{"compound": "tetragonal Nb5Si2", "space_group": "P4_2/nmc", "method": "r2SCAN", "net magnetic moment [μB/atom]": 0.00}